DFT results

When CsNaMnF6 (cesium sodium manganese fluoride) (No. 216) is calculated with PBEsol+U, the largest spin moment on one atom is 2.520 μB.
We ran SevenNet-0 (machine-learned potential) on TaNb5C3N3 (No. 8) and found that its lowest optical phonon at the zone centre (negative if imaginary) is 28.46 cm⁻¹.